DFT results

PBEsol run on Al3AsGaIn2Sb5 (Cm) finished: alloy formation enthalpy from the Cm parent compounds In2GaAl3Sb6 and In2GaAl3As6 = 6.445 meV/atom